When an isolated slab with 8 metal-atom layers built from bulk ferroelectric Pca21 Hf0.5Zr0.5O2 in the (101) orientation (polar axis c, Hf and Zr in alternate planes, with 1 × (O replaced by N on the positive face and H⁺ added on the negative face) per 37 Å² cell) is calculated with one-shot HSE06 on r²SCAN+rVV10 orbitals and geometries (remark: not checked against measurements; sensitive to the arrangement of H; the k-mesh can miss a band edge), the ionization energy I at the face with positive polarization charge is 6.77 eV, the VBM depth below the vacuum level of the negative polar face is 6.39 eV, the electron affinity χ of the positively poled surface is 1.69 eV, the electron affinity (EA) on the face with negative polarisation charge is 1.31 eV and the calculated band gap Eg (counting any surface states) is 5.08 eV.